DFT results

* substitutional Ti on one Al site 1.1 Å below the Al-terminated Al$_{3}$Ta(110) surface: BEEF-vdW on rescaled rev-vdW-DF2 geometries (remark: the same calculation in rev-vdW-DF2 missed its lab check on pure metals) substitution energy (Ti taken from solid Ti, Al returned to solid Al) 0.34 eV, segregation energy (from the like site 4.0 Å deep, negative if this site is favored) 0.04 eV
* the aqueous cleavage of the Si-H bond of Si(SiH3)(OH)2-H (a cluster model of silicon) by HF, 3 further explicit waters, etchant at 1 mol/L, associative path: LC-ωPBE-D3(BJ)/SMD//B3LYP-D4 (remark: this method missed its lab check) Gibbs energy of the reactant complex relative to the separated reactants (25 °C) 17.3 kJ/mol, Gibbs energy of the first transition state relative to the separated reactants (Si-F forms and H transfer, 25 °C) 53.0 kJ/mol, Gibbs energy of the intermediate relative to the separated reactants (adduct, 25 °C) 45.7 kJ/mol, Gibbs energy of the second transition state relative to the separated reactants (Si-H breaks and H transfer, 25 °C) 68.3 kJ/mol, Gibbs energy of the product complex relative to the separated reactants (25 °C) -85.4 kJ/mol